Task: estimate the PBEsol result for FePdNi6 in P4/mmm, no. 123.
Answer: elastic constant C44 137.1 GPa, Poisson's ratio (Hill average) 0.307, longitudinal speed of sound in a polycrystal 6.057 km/s, transverse speed of sound in a polycrystal 3.196 km/s and elastic Debye temperature 477.2 K

Task: estimate the PET-OMat-S (machine-learned potential) result for BaLa2MgS5 in I4/mcm.
Answer: elastic constant C44 26.59 GPa, Poisson's ratio (Hill average) 0.282, longitudinal speed of sound in a polycrystal 4.587 km/s, transverse speed of sound in a polycrystal 2.526 km/s and elastic Debye temperature 286.1 K

Task: estimate the MACE-MPA-0 (machine-learned potential) result for Rb3RhO4 in I4/mmm, no. 139.
Answer: elastic constant C44 9.69 GPa, Poisson's ratio (Hill average) 0.285, longitudinal speed of sound in a polycrystal 3.538 km/s, transverse speed of sound in a polycrystal 1.940 km/s and elastic Debye temperature 234.9 K

Task: estimate the PET-MAD-S 1.6 (machine-learned potential) result for Zr3TiC2Ge2 in P3m1, no. 156.
Answer: elastic constant C44 127.2 GPa, Poisson's ratio (Hill average) 0.230, longitudinal speed of sound in a polycrystal 6.578 km/s, transverse speed of sound in a polycrystal 3.895 km/s and elastic Debye temperature 512.5 K

Q: What does MACE-MPA-0 (machine-learned potential) give for Zr3NbCN3 in P4/mmm?
A: The elastic constant C44 is 110.0 GPa, the Poisson's ratio (Hill average) is 0.280, the longitudinal speed of sound in a polycrystal is 7.932 km/s, the transverse speed of sound in a polycrystal is 4.388 km/s and the elastic Debye temperature is 635.7 K.

Task: estimate the SevenNet-0 (machine-learned potential) result for Ta8Nb2MnMo in I4/mmm, no. 139.
Answer: elastic constant C44 24.91 GPa, Poisson's ratio (Hill average) 0.439, longitudinal speed of sound in a polycrystal 4.194 km/s, transverse speed of sound in a polycrystal 1.382 km/s and elastic Debye temperature 180.5 K

Q: What does EAM (force field) give for Cu5Al4 in I4/mmm, no. 139?
A: The elastic constant C44 is 105.7 GPa, the Poisson's ratio (Hill average) is 0.329, the longitudinal speed of sound in a polycrystal is 6.405 km/s, the transverse speed of sound in a polycrystal is 3.232 km/s and the elastic Debye temperature is 463.2 K.

Q: What does MACE-MPA-0 (machine-learned potential) give for La2Cu4P3 in I-4m2 (on the lattice of La2Pd4P3)?
A: The elastic constant C44 is 4.71 GPa and the Poisson's ratio (Hill average) is 0.368.

Q: What does PET-OMAD-S (machine-learned potential) give for MgGeTe2 in P4/mmm, no. 123?
A: The elastic constant C44 is 23.57 GPa, the Poisson's ratio (Hill average) is 0.240, the longitudinal speed of sound in a polycrystal is 4.082 km/s, the transverse speed of sound in a polycrystal is 2.389 km/s and the elastic Debye temperature is 267.8 K.

Task: estimate the SevenNet-0 (machine-learned potential) result for RuCoNi2Al6 in P3m1, no. 156.
Answer: elastic constant C44 37.50 GPa, Poisson's ratio (Hill average) 0.359, longitudinal speed of sound in a polycrystal 6.155 km/s, transverse speed of sound in a polycrystal 2.890 km/s and elastic Debye temperature 399.9 K

Task: estimate the PET-MAD-S 1.6 (machine-learned potential) result for Rh4Zn3Sn in I4/mmm, no. 139.
Answer: elastic constant C44 89.76 GPa, Poisson's ratio (Hill average) 0.294, longitudinal speed of sound in a polycrystal 5.141 km/s, transverse speed of sound in a polycrystal 2.777 km/s and elastic Debye temperature 381.9 K

Task: estimate the SevenNet-0 (machine-learned potential) result for Ta3V7FeAl in P3m1, no. 156.
Answer: elastic constant C44 41.91 GPa, Poisson's ratio (Hill average) 0.407, longitudinal speed of sound in a polycrystal 5.388 km/s, transverse speed of sound in a polycrystal 2.134 km/s and elastic Debye temperature 293.6 K

Task: estimate the MACE-MPA-0 (machine-learned potential) result for TiTaCo4Ag2 in P-4m2, no. 115.
Answer: elastic constant C44 76.00 GPa and Poisson's ratio (Hill average) 0.357

Q: What does PBEsol give for SrFe2O6 in P6_3/mcm, no. 193 (remark: not the ground state)?
A: The elastic constant C44 is 38.57 GPa, the largest spin moment on one atom is 2.233 μB, the Poisson's ratio (Hill average) is 0.324, the longitudinal speed of sound in a polycrystal is 6.243 km/s, the transverse speed of sound in a polycrystal is 3.183 km/s and the elastic Debye temperature is 460.4 K.

Q: What does PBEsol give for BaFeTeO6 in P312, no. 149?
A: The elastic constant C44 is 35.30 GPa, the largest spin moment on one atom is 1.688 μB, the Poisson's ratio (Hill average) is 0.317, the longitudinal speed of sound in a polycrystal is 5.436 km/s, the transverse speed of sound in a polycrystal is 2.815 km/s and the elastic Debye temperature is 386.2 K.

Task: estimate the SevenNet-0+D3(BJ) (machine-learned potential) result for SrRhO6I in P312.
Answer: elastic constant C44 37.91 GPa, Poisson's ratio (Hill average) 0.327, longitudinal speed of sound in a polycrystal 5.030 km/s, transverse speed of sound in a polycrystal 2.548 km/s and elastic Debye temperature 350.5 K